Crystal	Space group	Functional	Result
ThLi$_4$Se$_4$	C2/m, #12	HSE06	calculated minimum vertical gap between the valence and conduction bands 2.92 eV; calculated band gap with SOC 2.77 eV; calculated spin-orbit-corrected direct band-gap energy 2.87 eV
Cs2PO4	P21/m	HSE06	calculated minimum vertical gap between the valence and conduction bands 1.30 eV
PbSr$_2$Cs$_3$Br$_9$	P$\bar{3}$m1, #164	HSE06	calculated minimum vertical gap between the valence and conduction bands 4.94 eV; calculated band gap with SOC 4.13 eV; calculated spin-orbit-corrected direct band-gap energy 4.20 eV
InIrBr6	C2	HSE06	calculated minimum vertical gap between the valence and conduction bands 3.22 eV; calculated band gap with SOC 3.10 eV; calculated spin-orbit-corrected direct band-gap energy 3.12 eV
KNaV2O6	C2/c	HSE06	calculated minimum vertical gap between the valence and conduction bands 4.87 eV; calculated band gap with SOC 4.87 eV
SiPN$_3$	P2$_1$, #4	HSE06	calculated minimum vertical gap between the valence and conduction bands 5.88 eV; calculated band gap with SOC 5.77 eV
InLiNaF$_5$	C2/c, #15	HSE06	calculated minimum vertical gap between the valence and conduction bands 7.36 eV; calculated band gap with SOC 7.27 eV
FO2RbS	P21/m, No. 11	HSE06	calculated minimum vertical gap between the valence and conduction bands 5.80 eV; calculated band gap with SOC 5.80 eV
C$_{14}$H$_{12}$F$_2$N$_6$O$_2$S	P$\bar{1}$, #2	HSE06	calculated minimum vertical gap between the valence and conduction bands 3.81 eV; calculated band gap with SOC 3.78 eV
RuCaNaCl$_6$	P$\bar{3}$1c, #163	HSE06	calculated minimum vertical gap between the valence and conduction bands 2.19 eV
InRb$_2$CsSb$_2$	Ibam, #72	r2SCAN+rVV10	calculated minimum vertical gap between the valence and conduction bands 0.84 eV; calculated band gap with SOC 0.82 eV
Pb3CdF8	Pm-3m	HSE06	calculated minimum vertical gap between the valence and conduction bands 5.64 eV; calculated band gap with SOC 5.37 eV; calculated spin-orbit-corrected direct band-gap energy 5.37 eV